Computed values

## bare (0001) face of ruthenium, reaction Hf(MeCp)2Me(OMe) → C14H19HfO* + H* (by C-H scission; Hf(MeCp)2Me(OMe) = methoxo(methyl)bis(methylcyclopentadienyl)hafnium) at a full inhibitor layer of ethanol (bound by EtOH → C2H5O* + ½ H2; 5.7 per nm²), less one molecule per cell,, surface cell area 1.57 nm², p = 10 Pa
transition-state theory on rev-vdW-DF2//r²SCAN+rVV10 results
remark: not checked against measurements; an unconfirmed saddle; the inhibitors move aside, over an unknown barrier; with estimated vibrations
activation energy for reaction out of the adsorbed state from the Arrhenius equation at 250 °C: 0.71 eV
log10 k_fwd (k_fwd in s⁻¹, adsorbed reactant) at 250 °C: 3.6
log10 kr (reverse reaction, kr in s⁻¹) at 250 °C: 8.7
log10 of the reaction probability at 250 °C: -10.8